Calculated properties

Crystal  Case  Method  Remark  Activation energy of the reaction from the adsorbed state, from the local Arrhenius slope at 250 °C [eV]  lg(k/s⁻¹) for the reaction starting from the adsorbed state, 250 °C  log10 of the reverse rate constant in s⁻¹ at 250 °C  log10 γ (γ = reaction probability per collision) at 250 °C
non-crystalline HfO2 with 6.7 surface OH groups per square nanometer  reaction [C6H5O3P]H* + Hf(NMe2)4 → [C6H5O3P]Hf(NMe2)3* + HNMe2 (Hf(NMe2)4 = tetrakis(dimethylamido)hafnium) at a full inhibitor layer of phenylphosphonic acid (bound by PhPO3H2 + OH* → PC6H5O3* + H* + H2O; 3.3 per nm²), 1.19 nm² slab cell, gas phase at 10 Pa  transition-state theory on rev-vdW-DF2//r²SCAN+rVV10  not checked against measurements; from a constrained structure, not a true saddle; one patch of a glass that a learned potential made; the top may be a constrained point on the way into the layer; with estimated vibrations  1.20  -1.8  9.3  -13.9